According to r2SCAN, Al on Ge's site next to In on Ge's site in diamond-cubic Ge (space group Fd-3m) (net spin 1 μB at charge -1 and 0 μB at charge -2) (remark: the pair isn't bound at some charges; such values missed their lab check) has a full width at half maximum of the emission band at 0 K for hole capture at charge -2 of 0.05 eV. At the HISS level, the point defect Zn_{Sn} in tetragonal rutile SnO₂ (net spin 3 μB at charge +1 and 2 μB at charge 0) (remark: the same atoms are lower as another defect; such values missed their lab check) shows a PL FWHM (0 K, electron capture, initial charge +1) of 0.52 eV.